DFT results

With DFT-r2SCAN, we obtain for Y2PdSi (Amm2, no. 38) an avg. Bader vol. (Y) of 16.5 Å3, an avg. Bader vol. (Pd) of 29.0 Å3 and an avg. Bader vol. (Si) of 28.1 Å3. With DFT-r2SCAN, we obtain for Na2Cd(PO4)F (Pnma, no. 62) an avg. Bader vol. (Na) of 8.2 Å3, an avg. Bader vol. (Cd) of 14.9 Å3, an avg. Bader vol. (P) of 2.9 Å3, an avg. Bader vol. (O) of 16.4 Å3 and an avg. Bader vol. (F) of 12.6 Å3. Calculations on BaMgIn (P4/nmm) with DFT-r2SCAN yield a reflectance at a wavelength of 450 nm of 46 %, a reflectance at a wavelength of 550 nm of 54 %, a reflectance at a wavelength of 633 nm of 51 % and a reflectance at a wavelength of 650 nm of 51 %. Calculations on yttrium fluorosulfide (YSF) (R-3m, no. 166) with DFT-r2SCAN yield an average Bader charge of Y of 2.19 e, an average Bader charge of S of -1.37 e and an average Bader charge of F of -0.82 e. With r²SCAN+U+rVV10, we obtain for In2GaCrBr6 (R-3, no. 148) a spacing between the uppermost valence band and the next one of like spin of 0.21 eV. Calculations on the 99Ru Mössbauer resonance in Nb2Ru2BiAs (Pm, no. 6) with DFT-r2SCAN yield an average Mössbauer isomer shift (IS) referenced to ruthenium metal of -0.25 mm/s. Calculations on Cu5Zn5Ga2 (R-3m, no. 166) with DFT-r2SCAN yield a reflection dip wavelength λ_dip of 570 nm and a reflectivity at the dip wavelength of 59 %. Calculations on CsBeNpTe3 (P21/m) with r²SCAN+rVV10 yield a net spin moment of 0.00 Bohr magnetons per atom. Calculations on Sc2Mg2Rh (I4/mmm, no. 139) with DFT-r2SCAN yield a minimum Sc–Rh interatomic distance of 2.78 Å and a nearest-neighbour spacing d(Mg–Mg) of 3.10 Å. With r²SCAN+rVV10, we obtain for Cs2Rh3S4 (Fmmm, no. 69) a minimum Rh–S interatomic distance of 2.33 Å and a minimum Cs–S interatomic distance of 3.53 Å. With DFT-r2SCAN, we obtain for Hf3Rh2Pd (Cmmm) an EFG Vzz (Pd) of -2.08 ×10²¹ V/m², a Pd quadrupolar asymmetry parameter ηQ of 0.34, a modulus of the palladium nuclear quadrupole coupling e²Qq/h of 33.3 MHz and a position of the highest-frequency peak in the palladium NQR spectrum of 9.77 MHz. Calculations on VCr3Pd12 (P4/mmm) with DFT-r2SCAN yield a nearest-neighbour spacing d(Pd–Pd) of 2.72 Å, a minimum V–Pd interatomic distance of 2.72 Å and a minimum Cr–Pd interatomic distance of 2.75 Å.